Simulation summary

PBEsol+D3(BJ) predicts that InGa₂NAs₂ [P3m1, trigonal] has a N(E) within ~0.4 eV of EF of 0.139 states/eV per atom. r²SCAN gives Cs₂Mg₂Zn₆As₃P₃ [Fmm2, orthorhombic] (Fmm2-ordered, unlike-pair fraction 57%) a calculated band gap of 0.6 eV. GGA-PBEsol gives LaPtPdIn₂ [P4/nmm, tetragonal] a volume per atom of 22 A^3/atom. vdW-DF3-opt2 predicts that Rb2GeBr2I2 [I4/mmm] has a Debye temperature from elastic constants of 131.2 K.